{"compound": "WHf₃S₈", "space_group": "#187", "method": "r²SCAN+rVV10", "remark": "without LO-TO splitting", "top optical phonon [cm-1]": 410}
{"compound": "RbScS₂", "space_group": "#194", "method": "GGA-PBEsol", "remark": "without LO-TO splitting", "top optical phonon [cm-1]": 362}
{"compound": "LaIrH₆", "space_group": "#166", "system": "-2.4% biaxial strain in the (11-20) plane", "method": "r²SCAN+D3(BJ)", "remark": "without LO-TO splitting", "top optical phonon [cm-1]": 2180}
{"compound": "stibnite-type bismuth(III) sulfide", "system": "+1.2% shear strain between [010] and [100]", "method": "PET-OMat-S+D3(BJ) (machine-learned potential)", "remark": "without LO-TO splitting", "top optical phonon [cm-1]": 296}